Calculated properties

| compound | system | method | remark | A_iso(¹H) [MHz] | principal ¹H hyperfine coupling constant of least magnitude [MHz] | intermediate-magnitude principal value of the ¹H hyperfine tensor [MHz] | ¹H A-tensor principal value (largest by absolute value) [MHz] |
|---|---|---|---|---|---|---|---|
| gallium zinc oxide (amorphous, 1 Ga per 2 Zn) | H atom (neighbours Zn at 1.67 Å (which has 3 O), Zn at 1.68 Å (3 O); nearest O at 2.59 and 2.68 Å) at an O vacancy with one H 2.1 Å away (charge 0; as H on metal; the missing O was bonded to 1 Ga and 3 Zn; the metals nearest to the vacant site are Ga at 1.7 Å, Zn at 2.1 Å, Zn at 2.4 Å, Zn at 2.4 Å and Zn at 3.3 Å) | r2SCAN | not checked against measurements; a learned potential made the glass; it may ionize in a larger cell; this form is never the stable one in HSE06 | 18.3 | 16.4 | 16.6 | 22.0 |